Simulation summary

[r2SCAN] Mn3ZnCN (P-3m1, trigonal): logarithmic volume derivative of the magnetic moment = 0.85, bulk modulus B = 139 GPa
[r2SCAN] Rh2VGa (I4/mmm, tetragonal): logarithmic volume derivative of the magnetic moment = 3.64, bulk modulus B = 227 GPa
[r²SCAN+rVV10] Ti2SbSe2 (R-3m): logarithmic volume derivative of the magnetic moment = 0.77, bulk modulus B = 40.0 GPa
[r2SCAN] Mo2Co21B6 (Fm-3m, cubic): logarithmic volume derivative of the magnetic moment = 1.54, bulk modulus B = 252 GPa